[WC] ordered K0.25Na0.75F in Pm-3m (remark: doubtful: it includes the strain energy of another functional's geometry): excess enthalpy over a mechanical mixture of Fm-3m NaF and Fm-3m KF = 63.24 meV per atom